Simulation summary

ωB97M-V//ωB97X-D3(BJ) run on gaseous IrCl3Br⁻, triplet, anion of: bromotrichloroiridium (remark: the singlet is spin-contaminated, so the true gap is probably about twice this) finished: ΔE(triplet → singlet) excluding zero-point energy = 0.30 eV
HSE06-D3(BJ)//r2SCAN+rVV10 run on H-Si(100) surface (2×1, 1 H on each dimer atom), etch step (*Si)2(*SiH)CF + HF(g) → (*Si)(*SiH)CHF + *SiF (HF breaking the C-Si back bond; C in place of the reacting Si atom), supercell cross-section 1.18 nm² (remark: its k-points omit Γ, so the gap may be too wide) finished: calculated E_g of the thin slab before reaction, surface states included = 2.06 eV, HOMO level of the slab before the etch step (E_vac = 0) = -5.70 eV, vacuum-aligned LUMO level of the starting slab = -3.64 eV, calculated gap between the highest occupied and lowest unoccupied levels of the thin slab at the TS, including surface states = 2.09 eV, calculated electronic band gap of the product-adsorbed thin slab, with surface states included = 2.27 eV